NaMgUBr6 (sodium magnesium uranium bromide) in P-31c, trigonal | r2SCAN+U | magnetic moment at the U site 2.79 Bohr magnetons
Ra2CmRuO6 in Fm-3m | r²SCAN | magnetic moment per Cm site 6.22 Bohr magnetons | magnetic moment at the Ru site -1.53 Bohr magnetons | magnetic moment at the O site -0.11 Bohr magnetons